{"formula": "CaPb2Hf3O9", "sg": "#65", "case": "under 4.5 GPa pressure", "xc": "evGW@r2SCAN", "calculated lowest direct bandgap [eV]": 4.268}
{"formula": "SrCaPb", "sg": "#62", "case": "shear strain of +2.4% between the [010] and [001] directions", "xc": "mBJ", "calculated lowest direct bandgap [eV]": 0.670}
{"formula": "K2ZnGeSe4", "sg": "P4/nbm", "case": "on the lattice of Rb2ZnGeSe4", "xc": "r2SCAN", "calculated lowest direct bandgap [eV]": 1.813}
{"formula": "SrBr2", "sg": "#194", "xc": "HSE06", "calculated lowest direct bandgap [eV]": 3.957}